TaLaGe (space group No. 129), (100) facet, 8.1-Å-thick slab
functional: DFT-PBEsol
surface energy: 1.62 J/m²

BiYO2I2, tellurium dopant on an iodine site (next to 1 Bi, 4 I, 4 O and 4 Y) in a sheet, 1-in-8 replacement
functional: DFT-HSE06
remark: doubtful
net spin moment of the cell: 1 μB
largest spin moment on one atom: 0.514 μB

Hf5In2, (100) film, about 13 Å thick ({211} on the underlying cubic axes), with Nb for the outermost Hf
functional: DFT-r2SCAN
density of states within about 0.2 eV of the Fermi level: 0.814 states/eV per atom

Sn5In2Ir5 (space group No. 107), lead dopant on an indium site, 1-in-6 replacement
functional: r²SCAN+rVV10
remark: doubtful: the average over energy may be far from the value at the Fermi level itself, and can even change the other way
density of states within about 0.4 eV of the Fermi level: 0.385 states/eV per atom

AuCa2Ge2 (space group No. 12), (010) facet, 4.4-Å-thick slab
functional: PET-MAD-S 1.6 (machine-learned potential)
surface energy: 0.96 J/m²

Ba2Ag6As5 (space group I4/mmm), (101) surface, 8.9 Å film
functional: DFT-PBEsol
computed band gap: 0.00 eV

MnMgF4 (space group No. 15), (001) facet, 3.6-Å-thick slab
functional: DFT-HSE06
electron affinity: 2.34 eV

Ag2Pt3 (space group No. 139), (101) facet, 8.3-Å-thick slab
functional: DFT-PBEsol
surface energy: 1.71 J/m²

CuTi4Si4 (space group No. 12)
functional: DFT-r2SCAN
density of states within about 0.4 eV of the Fermi level: 0.448 states/eV per atom

Al3CuAg3 (space group No. 107), (110) facet, 6.3-Å-thick slab
functional: DFT-r2SCAN
remark: doubtful
density of states within about 0.2 eV of the Fermi level: 0.310 states/eV per atom

La4Ti3O12 (space group R-3), Ga substituting for Ti (site 2 of 2), 1 in 6
functional: DFT-r2SCAN
lattice constant a: 5.572 Å
lattice constant c: 26.08 Å
mean distance from the doped site to its 6 nearest neighbours: 1.994 Å
change in volume per atom: -0.142 %

AlB2-type YB2 (space group P6/mmm)
functional: DFT-HSE06
density of states within about 0.4 eV of the Fermi level: 0.232 states/eV per atom